compound, space group, system, method, result
Ta14Te11Se15, R3, -, DFT-r2SCAN, elastic shear modulus 37 GPa; modulus of elasticity 90 GPa
TaMoS4, "Pmma, No. 51", (100)-oriented surface, DFT-r2SCAN, specific surface energy 0.0 J/m2